{"compound": "rhombohedral MgPbSSe", "space_group": "R3m, #160", "method": "DFT-LDA", "bulk modulus [GPa]": 66}